Br₄Cl₂TcTl₂ (space group C2/m, no. 12) by r2SCAN+rVV10 -> me*[010] 1.1 m_e, conduction-band effective mass at 8° from the c axis 1.5 m_e, conduction-band effective mass 8° off the bc-plane normal 4.2 m_e
F₈V₂Zr (space group C2/m, no. 12) by r2SCAN+U -> electron effective mass along c 2.2 m_e, me*[010] 5.5 m_e
I₂K₄O (space group I4/mmm, no. 139) by r2SCAN+rVV10 -> conduction-band effective mass parallel to the ab plane 0.35 m_e, electron effective mass along c 0.40 m_e
PRhSe (space group P2₁/c, no. 14) by DFT-r2SCAN -> me*[010] 0.44 m_e, electron effective mass along [100] 0.54 m_e, out-of-plane (⊥ ab) electron effective mass m* 0.90 m_e
AuCsMgS₂ (space group Cmme, no. 67) by r2SCAN+rVV10 -> me*[010] 0.38 m_e, electron effective mass along c 0.43 m_e, electron effective mass along [100] 0.54 m_e
Mo₂N₆Sr₃ (space group Imm2, no. 44) by DFT-r2SCAN -> electron effective mass along [100] 0.26 m_e, electron effective mass along c 1.3 m_e
Ba₂Bi₂Mg (space group Cmc2₁, no. 36) by r2SCAN+rVV10 -> electron effective mass along c 0.19 m_e, electron effective mass along [100] 0.19 m_e, me*[010] 0.26 m_e
Ba₃In₂O₆ (space group I4/mmm, no. 139) by DFT-r2SCAN -> conduction-band effective mass parallel to the ab plane 0.31 m_e, electron effective mass along c 0.84 m_e
BrCl₅La₂ (space group Pm, no. 6) by r2SCAN+rVV10 -> effective electron mass at 2° to the [101] direction 34 m_e, effective electron mass at 3° to the [10−1] direction 41 m_e, me*[010] 45 m_e
MnInF5 (space group Immm) by r2SCAN+U -> electron effective mass along [100] 0.51 m_e, me*[010] 0.53 m_e, electron effective mass along c 0.53 m_e
NASICON-type O₂₄P₆PbTi₄ by DFT-r2SCAN -> conduction-band effective mass parallel to the ab plane 31 m_e, electron effective mass along c 10 m_e
C₄H₁₀Cl₄NbS₂ (space group P2₁, no. 4) by r2SCAN+rVV10 -> effective electron mass at 7° to the a direction 20 m_e, me*[010] 28 m_e
Cl₈Mg₃Zn (space group R-3m, no. 166) by r2SCAN+rVV10 -> conduction-band effective mass parallel to the ab plane 0.46 m_e, electron effective mass along c 0.69 m_e
Co₂La₂O₃Se₂ (space group I4/mmm, no. 139) by DFT-r2SCAN -> conduction-band effective mass parallel to the ab plane 5.7 m_e
HISSr (space group P6₃mc, no. 186) by r2SCAN+rVV10 -> conduction-band effective mass parallel to the ab plane 0.62 m_e, electron effective mass along c 0.69 m_e
KTlCu2Br4 (space group I222) by r2SCAN+rVV10 -> electron effective mass along c 2.3 m_e, me*[010] 2.5 m_e, electron effective mass along [100] 3.4 m_e
ZnAl10O16 (space group R3m) by DFT-r2SCAN -> conduction-band effective mass parallel to the ab plane 0.41 m_e, electron effective mass along c 0.43 m_e
h-HoMnO₃ by r2SCAN+U -> conduction-band effective mass parallel to the ab plane 0.70 m_e, electron effective mass along c 12 m_e
MgO₆VY₂ (space group R-3, no. 148) by r2SCAN+U -> conduction-band effective mass parallel to the ab plane 7.8 m_e, electron effective mass along c 3.6 m_e
C₆H₁₈I₄N₂Pb (space group P2₁/c, no. 14) by r2SCAN+rVV10 -> me*[010] 0.30 m_e, electron effective mass along c 0.32 m_e
quartz (O₂Si) (space group P3₂21, no. 154) by DFT-r2SCAN -> conduction-band effective mass parallel to the ab plane 0.51 m_e, electron effective mass along c 0.50 m_e; vs measured: O2Si (amorphous): electron mass = 0.5 m_e (film, tunnelling effective mass, thermally grown thin oxide, Fowler-Nordheim tunnelling)
Br₆In₂PbTl₂ (space group C2/m, no. 12) by r2SCAN+rVV10 -> effective electron mass at 4° to the a direction 0.32 m_e, effective mass of electrons in the plane perpendicular to that direction 0.39 m_e
C15H15FN2O3 (space group P-1) by r2SCAN+rVV10 -> electron effective mass along [100] 2.4 m_e
KCe2Cl6 (space group C2/c) by r2SCAN+U -> electron effective mass along c 12 m_e